bare a-HfO2, reaction Hf(NMe2)4 → Hf(NMe2)3* + NMe2* (Hf(NMe2)4 = tetrakis(dimethylamido)hafnium) at a full inhibitor layer of butanethiol (bound by BuSH → C4H9S* + H*; 0.8 per nm²), 10 Pa gas pressure, 1.19 nm² cell
functional: transition-state theory on r2SCAN+rVV10
remark: not checked against measurements; an unconfirmed saddle; one patch of a glass that a learned potential made; with estimated vibrations
Arrhenius activation energy for reaction from the adsorbed state (250 °C): 1.36 eV
log₁₀ of the Arrhenius prefactor for the surface reaction starting from the adsorbed state, in s⁻¹, at 250 °C: 13.1
log10 of the surface reaction rate constant relative to the adsorbed state, k in s⁻¹, T = 250 °C: 0.0
log10 of the reverse rate constant in s⁻¹ at 250 °C: 8.6
log10(forward TOF / s⁻¹) at 250 °C, without the back reaction: 0.0